r2SCAN on r2SCAN+rVV10 geometries gives chlorine-doped 2H-WSe2 (P63/mmc) at a doping concentration of 2.0×10²¹ cm⁻³ (6.25% of Se sites) (bulk layered compound, periodic impurities in the neutral charge state, lattice vectors from r2SCAN+rVV10 before doping, SOC off) (remark: the same calculation in HSE06 missed its lab check; the mass is rough, as the band is strongly mixed; the sampled k-points may miss some valleys) an electron optical mass of 0.726 m0 and an unscreened plasma frequency of 1.96 eV.
r2SCAN gives AlP (F-43m) with Te on 3.12% of the P sites (7.6×10²⁰ cm⁻³) (periodic array of neutral dopants, at the undoped r2SCAN lattice, no spin-orbit coupling) (remark: the same calculation in HSE06 missed its lab check) an electron optical mass of 0.414 m0 and an unscreened plasma frequency of 1.59 eV.
r2SCAN on r2SCAN+rVV10 geometries gives Br-doped HfS2 (P3̅m1), 5.56% Br_S, 1.7×10²¹ cm⁻³ (bulk layered compound, periodic impurities in the neutral charge state, lattice vectors from r2SCAN+rVV10 before doping, SOC off) (remark: the same calculation in HSE06 missed its lab check) an electron optical mass of 0.759 m0 and an unscreened plasma frequency of 1.73 eV.
LAK on r2SCAN geometries predicts that InGaZnO4 (R3m) with Sb on 25% of the Zn sites (3.1×10²¹ cm⁻³) (crystal with Ga and Zn in separate layers, periodic array of neutral dopants, at the undoped r2SCAN lattice, site symmetry 1, no spin-orbit coupling) (remark: the same calculation in HSE06 missed its lab check; the host is distorted throughout the cell; another form is close in energy, and other methods may prefer it) has an electron optical mass of 0.781 m0 and an unscreened plasma frequency of 2.33 eV.